[DFT (PBEsol)] monoclinic ScSbS2 [C2/c]: enthalpy of formation = -1.21 eV/atom
[AM05] orthorhombic ordered Hf0.5Ti0.5N [Pmmn] (remark: doubtful: it includes the strain energy of another functional's geometry): enthalpy of formation = -1.81 eV/atom
[TM] rhombohedral Ca2Cu3As [R-3m] (remark: doubtful: it includes the strain energy of another functional's geometry): enthalpy of formation = -0.25 eV/atom
[SCAN] RhGeS [P21/c]: enthalpy of formation = -0.62 eV/atom
[DFT-LDA] trigonal ScAlSi2 [P-3m1]: enthalpy of formation = -0.40 eV/atom
[r²SCAN+D3(BJ)] monoclinic HfSnS4 [C2/m]: enthalpy of formation = -1.18 eV/atom
[AM05] tetragonal Ti3Ni4 [I4/mmm] (remark: doubtful: it includes the strain energy of another functional's geometry): enthalpy of formation = -0.35 eV/atom
[HSE06 hybrid DFT] rhombohedral Sn3WSe8 [R-3m] (remark: doubtful: it includes the strain energy of another functional's geometry): enthalpy of formation = -0.30 eV/atom